Simulation summary

Calculations on an H atom (neighbours Zn at 1.71 Å (which has 3 O), In at 1.79 Å (3 O); nearest O at 2.80 and 3.07 Å) at an O vacancy holding one H (charge +1; as H on metal; the missing O was bonded to 1 In and 2 Zn; nearest metals In at 1.8 Å, Zn at 2.1 Å, Zn at 2.7 Å, In at 3.6 Å and In at 3.6 Å) in amorphous indium-zinc oxide (5:1 In:Zn) with DFT-r2SCAN (remark: such values missed their lab check, which had only other elements; a learned potential made the glass) yield a ²H C_Q of 0.078 MHz and an EFG tensor asymmetry of 0.14. With r2SCAN+rVV10, we obtain for In in place of Ti at the head-to-tail 90° domain wall on (101) in tetragonal PbTiO3 (charge -1, defect at (0.5, 0.5, 0.5) of the non-polar parent's cell, one defect per 89 Å² of wall) a shortest bond length of In at its most favourable position at the domain wall of 2.08 Å, a Bader atomic charge of In in the minimum-energy configuration at the domain wall of 2.00 e, a minimum In bond length in the lower-energy domain of 2.06 Å and a QB(In), lower-energy domain of 1.98 e. With r2SCAN+rVV10, we obtain for wurtzite GaN with Mg on 8.33% of the cation sites and Ti on 8.33% of the cation sites (stress-free, one quasi-random Ga40Mg4Ti4N48 cell, single domain) (remark: not checked against measurements) an elastic tensor component C11 of 332 GPa, an elastic tensor component C12 of 136 GPa, an elastic tensor component C13 of 105 GPa, an elastic tensor component C33 of 341 GPa and an elastic tensor component C44 of 88 GPa. Calculations on an unsupported Ø 0.78 nm nanowire with [100] axial orientation, made of cobalt aluminide (Pm-3m, #221) (longitudinal transport at 300 K, one 12-atom Al6Co6 unit per period, from projections onto atom-centered spheres) with DFT-PBEsol yield a relative contribution of under-coordinated atoms to the ballistic conductance of 84.0 %. Calculations on W on Rh(100) in pseudomorphic registry with DFT-PBEsol (remark: the same calculation in r2SCAN+rVV10 missed its lab check on wetting) yield a formation energy per atom of monolayer 1 relative to the unstrained bulk metal (negative = wetting) of 0.48 eV, a formation energy per atom of monolayer 2 relative to the unstrained bulk metal of 0.06 eV, a formation energy per atom of monolayer 3 relative to the unstrained bulk metal of 0.48 eV, an energy per unit area to cover the bare substrate with one monolayer taken from the bulk metal of 1.09 J m⁻², an energy released per atom on forming the first monolayer from free gas-phase atoms (positive if exothermic) of 8.66 eV and an energy per film atom to move the first monolayer from on top of the substrate to just below its top layer of -1.16 eV. Calculations on the gas-phase ion-pair formation e⁻ + CuCp(NH3) → CuCp⁻ + NH3⁺ + e⁻ with r2SCAN-D4//ωB97X-D3(BJ) (remark: not checked against measurements; a structure keeps a stray imaginary mode) yield a thermochemical onset at 0 K of 10.54 eV. With PBE0-D3(BJ), we obtain for the gas-phase reaction [Mo(OEt)5]2 → 2 Mo(OEt)5 (remark: not checked against measurements; a ground state's spin is unsure) a dissociation enthalpy at 298 K of 110.5 kJ mol⁻¹ and a ΔS of reaction at T = 298 K and p = 1 bar of 252 J/(mol K). With r2SCAN ΔSCF, we obtain for the Hf–F complex (Hf_Si–F_i) in low quartz (silicon dioxide) (charge -1, atom: Hf with 4 O at 1.95 to 2.00 Å and 1 F at 2.00 Å, part of the defect) (remark: such values missed their lab check, which had only other elements; the frozen core may make Hf's shifts 10 to 20% too large) a Hf 4f XPS chemical shift vs. Hf on the Si site (q = 0) of -1.37 eV, a Hf 4f BE shift due to initial-state effects, relative to the Hf-on-Si defect at q = 0 of -1.36 eV and a final-state screening term in ΔEB(Hf 4f) relative to Hf_Si(q = 0) of -0.01 eV. Calculations on the third transition state in the aqueous cleavage of the Si-N bond of SiCl(OH)2-NHSiH3 (a cluster model of nitride with leftover Cl) by HF (3 further explicit waters, etchant at 1 mol/L, associative path; at this point: Si-N breaks) with B3LYP-D4/C-PCM yield a length of the Si–N bond to the leaving group of 2.417 Å and an imaginary frequency (absolute value) of 179 cm⁻¹. With DFT-PBEsol, we obtain for an ordered alloy with Sc on 1 of 6 Ga sites in GaN (P63mc) (wurtzite structure, neutral Ga5ScN6 cell of symmetry P31m) an average lattice constant a (per host unit cell) of 3.242 Å and an average lattice constant ⟨c⟩ in terms of the host cell of 5.203 Å. Calculations on the reaction C3H9OSi* + H2O → C3H10OSi + OH* at a full inhibitor layer of (dimethylamino)trimethylsilane (bound by SiMe3(NMe2) + H* → SiC3H9* + C2H7N; 3.0 per nm²) on hydroxylated monoclinic ZrO2(-111), with 4.5 bridging OH per nm² (1.33 nm² cell) with ωB97M-V//r2SCAN+rVV10 (remark: r2SCAN+rVV10 missed its lab check on layers' densities and losses; a higher saddle may lie on the way) yield an activation barrier from the adsorbed state of 1.04 eV and a ΔETS (vs. separated reactants) of 0.12 eV. Calculations on the reaction Mo(NMe2)3* + H2 → MoH(NMe2)2* + HNMe2 on amorphous Si3N4 with 4.3 NH2 and 4.3 NH per nm², carrying the product of N-H* + Mo(NMe2)4 → N-Mo(NMe2)3* + HNMe2 (1.16 nm² cell) with ωB97M-V//r2SCAN+rVV10 (remark: not checked against measurements; its edge-sharing tetrahedra may be unusually reactive; one patch of a glass that a learned potential made; the reference surface relaxed to a lower form; the slab has a lower form) yield an activation barrier from the adsorbed state of 0.90 eV, a ΔETS (vs. separated reactants) of 0.95 eV and a ΔE, separated reactants → separated products, annealed surface of 0.77 eV. Calculations on gaseous CuCp(PF3) (name: (cyclopentadienyl)(trifluorophosphine)copper) with ωB97M-V//ωB97X-D3(BJ) yield a C 2p character of the orbital vacated on vertical ionization of 83 %, a Cu 3d character of the orbital vacated on vertical ionization of 10 % and an RMS radius of the orbital vacated by vertical ionization of 1.9 Å. Calculations on a C substitutional on Hf in monoclinic hafnia (q = -4, C relaxed off-site to a vacancy–interstitial-like geometry, no electron–phonon scattering, defect density 1e20 cm⁻³, isotropic average) with r2SCAN + T-matrix and Boltzmann transport (remark: this method missed its lab check on dopants that give free carriers; the defect's scattering is probably a little low; the host's anharmonic force constants fit less well than usual) yield a κL reduction at 300 K of 35 % and an additional thermal resistivity at 300 K of 41 m K/kW. With DFT-r2SCAN, we obtain for the recoil ejection of F from the surface of TiN (100) (bare starting surface, added fluorine coverage 8.4 nm⁻²) (PKA: outermost F with 1 F–Ti bond to the surface, direction: outward normal, cell: 0.71 nm², temperature: 0 K) a pre-kick F-Ti surface-attachment bond length of 1.77 Å, a Bader charge on the kicked F atom before the kick of -0.59 e and an avg. Bader charge (bonded Ti neighbors, pre-kick) of 2.04 e. With LAK on r2SCAN geometries, we obtain for an In atom (bonded to 5 O at 1.99 to 2.24 Å) in amorphous In-Ga-Zn-O (In:Ga:Zn = 3:1:2) (quenched sample no. 1, free of defects) (remark: such values missed their lab check, which had only other elements; a learned potential made the glass) an indium-115 quadrupolar coupling C_Q of -268 MHz. Calculations on the reaction SiF3I* → SiF3* + I* on Si-terminated C49-TiSi2(021) (axes a < c < b) with optB88-vdW//rev-vdW-DF2 (remark: not checked against measurements) yield a reaction energy with each species adsorbed separately of -1.34 eV. Calculations on a Ga atom (bonded to 4 O; 2.65 Å from the defect) at interstitial H (charge -1; as a hydroxyl; nearest metals Ga at 2.5 Å, Ga at 2.5 Å, Ga at 2.6 Å, Ga at 2.7 Å and Ga at 2.7 Å) in amorphous Ga2O3 with DFT-r2SCAN (remark: not checked against measurements; a learned potential made the glass; metals trap two of the electrons, and in HSE06 such forms are almost never as stable as charge +1; includes a lasting rearrangement of the glass; without the cell's charged background, about 0.2 eV higher per unit of positive charge; with the core hole its sign may differ) yield an initial-state ΔBE(Ga 1s) vs. the Ga mean in the defect-free film of -0.11 eV and a ΔEB(Ga 1s, initial state) with respect to the same site in the defect-free cell of -0.22 eV. With DD-r2SCAN + one-dimensional multiphonon theory with HSE06 coupling, we obtain for interstitial N in silicon (spin magnetic moments of 0 and 1 μB in charge states +1 and 0, respectively) (remark: such values missed their lab check badly, and real capture can be far faster) a direct MPE hole capture cross section at 300 K (initial charge 0) of 9.1e-18 cm². With DFT-r2SCAN, we obtain for an O atom (neighbours Zn at 2.00 Å (which has 4 O), Zn at 2.01 Å (4 O), In at 2.14 Å (5 O), In at 2.21 Å (4 O); 2.61 Å from the defect) at an O vacancy (charge +1; the missing O was bonded to 2 In and 2 Zn; nearest metals In at 2.0 Å, Zn at 2.1 Å, In at 2.5 Å, Zn at 2.6 Å and Zn at 3.4 Å) in amorphous indium-zinc oxide (1:5 In:Zn) (remark: not checked against measurements; a learned potential made the glass; it may ionize in a larger cell; this form is never the stable one in HSE06) an A_iso(¹⁷O) of -65.5 MHz, a principal ¹⁷O hyperfine coupling constant of smallest magnitude of -54.6 MHz, a ¹⁷O hyperfine principal value (intermediate in magnitude) of -54.7 MHz and a largest-magnitude ¹⁷O A-tensor principal component of -87.2 MHz. Calculations on electron-impact cracking of C2HF5 gas to CF3CHF⁺ + F + 2e⁻ (parent molecule: pentafluoroethane) with CCSD(T)//ωB97X-D3(BJ) yield a thermochemical onset at 0 K of 14.66 eV. Calculations on a two-atom system of uncharged Ga and Mo in free space (lowest-energy state found, with respect to the isolated atoms) with scalar-relativistic ωB97M-V (remark: not checked against measurements) yield a pair potential V(r) at r = 2.2 Å of -0.215 eV and a pair potential V(r) at r = 2.4 Å of -0.847 eV. With DFT-HSE06, we obtain for extra O atom at an interstitial site near the amorphous Al2O3/amorphous InGa3Zn2O8 interface (1.6 Å from interface 2 in a-InGa3Zn2O8, bonded to 1 O for q = +2 and to 2 Ga + 1 Zn for q = -2) (remark: one site in one model; a metastable level; includes a wider rearrangement of the stack; this method missed its lab check; includes rebonding) a vertical CTL (-1 → -2) referenced to the VBM of a-InGa3Zn2O8 of 3.15 eV, an energy gained by relaxing the defect in charge state -2 from the geometry of charge state -1 of 1.89 eV and a ΔQ (-1/-2) of 6.4 amu^½ Å. With r2SCAN+rVV10, we obtain for tetragonal (P42/nmc) Hf0.5Zr0.5O2 with Ca on 3.12% of the cation sites and compensating vacancies on 1.56% of the O sites (clamped to the polar phase's (111) plane at +1% biaxial strain, in its own lowest orientation, one quasi-random Zr16Hf15CaO63 cell) (remark: this method missed its lab check) a mean static relative permittivity at constant strain of 66.7, a static permittivity normal to the film at fixed strain, with its fourfold axis at about 55° to the film's normal of 36.2, an ε_min^S (static, smallest principal value) of 20.3, an intermediate principal value of the clamped static dielectric tensor of 47.0 and a largest principal static dielectric constant at fixed strain of 132.8.